bare RuAl(110), ordered monolayer of the thiol C6H6S (R-SH → RS* + ½ H2, R = phenyl) | optB88-vdW on rev-vdW-DF2 geometries (remark: this kind of calculation missed its lab check; r2SCAN+rVV10's magnetism here may be an artefact; at one density or more, a ring has leant over, and binds through its carbons) | preferred areal density based on per-molecule energy (3.19 versus 3.99): 3.19 molecules/nm²
(111) face of bare rhodium, ordered monolayer of the phosphonic acid C11H23O3P (R-PO(OH)2 → RPO3H* + ½ H2, R = undec-10-enyl) | rev-vdW-DF2 (remark: this kind of calculation missed its lab check) | surface coverage that minimizes the energy per molecule (out of 3.22, 4.02 and 4.6): 4.02 molecules/nm²
(0001) face of bare cobalt, ordered monolayer of the carboxylic acid C12H24O3 (R-COOH → RCOO* + ½ H2, R = 11-hydroxyundecyl) | rev-vdW-DF2 (remark: this kind of calculation missed its lab check) | surface coverage that minimizes the energy per molecule (out of 3.81, 4.76 and 5.44): 5.44 molecules/nm²
(111) face of bare nickel, ordered monolayer of the phosphonic acid C10H6F17O3P (R-PO(OH)2 → RPO3H* + ½ H2, R = 1H,1H,2H,2H-perfluorodecyl) | rev-vdW-DF2 (remark: this kind of calculation missed its lab check) | surface coverage that minimizes the energy per molecule (out of 2.4, 2.75 and 3.21): 3.21 molecules/nm²
bare (1̄11)-oriented monoclinic ZrO₂ surface, ordered monolayer of the phosphonic acid C7H9O3P (R-PO(OH)2 → RPO3H* + H*, R = benzyl, H* on a surface anion) | BEEF-vdW on rev-vdW-DF2 geometries (remark: this kind of calculation missed its lab check; at one density or more, a proton has passed between the heads, so the equation gives their average form; at one density or more, protons moved, so the layer isn't quite the equation's product) | preferred areal density based on per-molecule energy (2.25 versus 4.51): 2.25 molecules/nm²
pristine α-Al₂O₃(11̄02), ordered monolayer of the alcohol C10H5F17O (R-OH → RO* + H*, R = 1H,1H,2H,2H-perfluorodecyl, H* on a surface anion) | BEEF-vdW on rev-vdW-DF2 geometries (remark: this kind of calculation missed its lab check) | surface coverage that minimizes the energy per molecule (out of 2.05, 2.74 and 3.08): 2.05 molecules/nm²